TiGa2 (I41/amd) by r2SCAN => D_calc 6.74 g/cc, E_hull (compound itself excluded from the hull) -25 meV per atom, cohesive energy 3.94 eV per atom, Fermi-level density of states 0.31 per eV per atom
Li3O5Tc (#2) by r2SCAN => calculated band-gap energy 1.84 eV
AsGaO3 (#4) by DD-r2SCANH with spin-orbit coupling => E_g^dir − E_g (DD-r2SCANH) 0.28 eV
BaCrLa2S5 (#140) by PBE => magnetization M 0.00 μ_B/atom
Cs4FeO4 (P42/n) by PBE => calculated E_g^dir 1.07 eV
NTeTh (#129) by r2SCAN+rVV10 => magnetization M 0.00 μ_B/atom
NiPaPt2 (#63) by r2SCAN => magnetization M 0.00 μ_B/atom
Cu3Ge4O12Re (#148) by r2SCAN => magnetization M 0.00 μ_B/atom
CuLi3 (#166) by r2SCAN => magnetization M 0.00 μ_B/atom
CuLuSe2 (#156) by r2SCAN+rVV10 => V/N 21.9 Å^3/atom
ITeY (#59), gap: HSE06, wavelength: 589, thickness: 500 by r2SCAN => calculated Kane energy at the minimum direct band gap 0.00 eV
B2Co3Ta (#166) by PBE => V/N 9.8 Å^3/atom